First-principles data

ZrTiGe2O8 (I-4) / B1WC (remark: doubtful: it includes the strain energy of another functional's geometry) / energy of mixing from ZrGeO4 and TiGeO4 in the I41/a structure: 18.17 meV/atom